First-principles data

AgSCl (Cm) by r2SCAN+rVV10 shifted to the HSE06 gap -> refractive index along the b axis at 589 nm 3.24, refractive index at 589 nm at 4° to the c axis 1.98, refractive index at 589 nm nearly normal to the bc plane 3.64